{"compound": "KLiH₂S₂", "space_group": "P-4m2", "method": "PBEsol", "mean electron effective mass [electron masses]": 0.48}
{"compound": "Ni₂GeSi", "space_group": "Pmc2₁", "method": "PBEsol", "volume [Å³ per atom]": 12.5}
{"compound": "InAlO3", "space_group": "R32", "method": "HSE06@PBE", "computed band gap [eV]": 4.37}
{"compound": "La₂CrVO₆", "space_group": "P4/mmm", "method": "PBE", "density [g/cm³]": 6.632, "mean distance to the nearest neighbour [Å]": 2.107, "lattice constant a [Å]": 3.894, "lattice constant c [Å]": 7.871, "mean distance from the Cr site to its 6 nearest neighbours [Å]": 1.948}